First-principles data

According to r2SCAN with a full core hole, an O atom (neighbours Ga at 1.89 Å (which has 4 O), Zn at 1.96 Å (4 O), Zn at 1.99 Å (4 O), Zn at 2.00 Å (4 O)) in am-InGaZnO4 (defect-free, melt-quenched sample 6, broadened by 1 eV, energy scale aligned to the experimental peak of ZnO) (remark: not checked against measurements; a learned potential made the glass) has a peak cross-section of the O K-edge absorption (1st of 2 peaks) of 1.36 Mb and a peak cross-section of the O K-edge absorption (2nd of 2 peaks) of 0.47 Mb.